Computed values

* NiSiP [F-43m], using the NiAlP cell parameters: r2SCAN-L magnetization M 0.00 μB per atom